formula, symmetry, system, method, remark, surface formation energy [J/m2]
Ni3Fe, P63/mmc, "(0001) surface, 6.0 Å film", EAM (force field), -, 1.6
BiAlS2, #166, "(11-20) facet, 8.7 Å thick film", rev-vdW-DF2, doubtful: it includes the strain energy of another functional's geometry, 0.7
CaY3, P63/mmc, "(10-11) surface, 8.5 Å film", r²SCAN, -, 1.0
Ag2SiSe3, #14, "(010) facet, 6.9 Å thick film", HSE06, -, 0.2
Al2Ga3Y, #164, "(11-20) facet, 6.8 Å thick film", HSE06, doubtful: it includes the strain energy of another functional's geometry, 1.0
ZnPtRhTi, #119, "(100) facet, 10.0 Å thick film", HISS, doubtful: it includes the strain energy of another functional's geometry, 2.6
NiRhP, #129, "(100) facet, 6.9 Å thick film", HISS, doubtful: it includes the strain energy of another functional's geometry, 2.0
Al2GaV5, #139, "(100) facet, 3.7 Å thick film", HISS, doubtful: it includes the strain energy of another functional's geometry, 2.3
CdCaBaPAs, #36, "(110) facet, 12.7 Å thick film", r²SCAN, -, 0.9
uranium monoantimonide, #225, "(001) facet, 18.3 Å thick film", PBEsol+SOC, -, 0.8
KClF2, #166, "(11-20) facet, 8.6 Å thick film", r²SCAN+D3(BJ)-ATM, -, 0.2
Ni3Nb, #194, "(0001) facet, 8.5 Å thick film", r²SCAN, -, 2.3
Sc2KRbAs2O, #107, "(100) facet, 4.3 Å thick film", PBEsol, -, 0.7
β-Cu4Ti, -, "(100) facet, 4.5 Å thick film", r²SCAN+D3(BJ), -, 2.2
Au3Cu, R-3m, "(11-20) surface, 7.1 Å film", LDA, doubtful: it includes the strain energy of another functional's geometry, 1.9
Hg2Zn3SeTe4, R3m, "(11-20) surface, 8.7 Å film", HISS, doubtful: it includes the strain energy of another functional's geometry, 0.2
Sc5GeTe4, #87, "(100) facet, 18.2 Å thick film", HSE06, doubtful: it includes the strain energy of another functional's geometry, 0.8
AgInBi, F-43m, "(110) surface, 4.8 Å film", HSE06, doubtful: it includes the strain energy of another functional's geometry, 0.4
PtIrMg4Si2, #187, "(11-20) facet, 4.2 Å thick film", PET-OMat-S (machine-learned potential), -, 1.1
FePt2, I4/mmm, "(001) surface, 11.3 Å film", HSE12s, doubtful: it includes the strain energy of another functional's geometry, 1.3
Ga2Ta3Zr, #42, "(110) facet, 8.9 Å thick film", AM05, doubtful: it includes the strain energy of another functional's geometry, 2.4
ScAg2Zn, Cmcm, "(001) surface, 4.6 Å film", PET-OMat-S (machine-learned potential), -, 0.9
Ta4W4Mo3, C2/m, "(110) surface, 8.9 Å film", EAM (force field), -, 2.5
Nb2S, #12, "(100) facet, 6.8 Å thick film", PBEsol, -, 1.2
MgSc4C2S, P-6m2, "(11-20) surface, 8.4 Å film", HSE06, doubtful: it includes the strain energy of another functional's geometry, 1.5
Pd3K2Te4, #69, "(001) facet, 20.2 Å thick film", r²SCAN, -, 0.1
NaK2SbO4, #82, "(100) facet, 6.1 Å thick film", HISS+SOC, doubtful: it includes the strain energy of another functional's geometry, 0.3
Ga6FeY2, #225, "(111) facet, 4.9 Å thick film", PBEsol, -, 1.3
AlZn2AgLa4, #166, "(10-10) facet, 4.6 Å thick film", PET-MAD-S 1.6 (machine-learned potential), -, 0.9
Nb2Hf2CN2, #44, "(100) facet, 4.4 Å thick film", HSE03, doubtful: it includes the strain energy of another functional's geometry, 1.7
Al2CuAgSe4, #121, "(100) facet, 11.2 Å thick film", r²SCAN+D3(BJ), doubtful: it includes the strain energy of another functional's geometry, 1.1
Ag5Se, #189, "(10-10) facet, 17.5 Å thick film", rMS-RPBEl, doubtful: it includes the strain energy of another functional's geometry, 0.5